Computed values

α-quartz SiO2, neutral oxygen vacancy defect, q=0 by HSE06 (remark: this method missed its lab check) => formation energy relative to ½ O2(g) 5.42 eV